Simulation summary

A C atom (in C3H6O2; bonded to 3 H and C) of reacted EtCOOH (turned into C4H9O2 (with CH3 from the slab, on Si)) on α-cristobalite SiO2(101) with 2.4 OSiMe3 and 2.4 OH per nm² (coverage 0.61 per nm²) was studied in HSE06 ΔSCF on r2SCAN+rVV10 geometries (remark: not checked against measurements; one of several forms of this termination; other products may be lower), where its core-level C 1s binding-energy shift (relative to C bonded to 3 H and C in gaseous EtCOOH) equals -1.81 eV.
Within DFT (r2SCAN), H_i in amorphous InGaZnO4 (charge -1, H coordinated by 2 In (1.82 Å, 1.96 Å), nearest-neighbour O of H at 2.52 Å) (remark: a learned potential made the glass; this method's wavenumbers just missed their lab check) is found to have a highest hydrogen mode frequency, harmonic of 1578 cm^-1 and a net Bader charge of H of -0.44 e.